Crystal & Symmetry & Theory & Remark & E_mix (ref. K2Na2OI2 and K2Na2OCl2, both I4/mmm) [meV per atom] \\
\hline
K4Na4O2I3Cl & Amm2, #38 & MACE-MPA-0 (machine-learned potential) & doubtful: the cell and its end members may not have kept one structure & 6.655 \\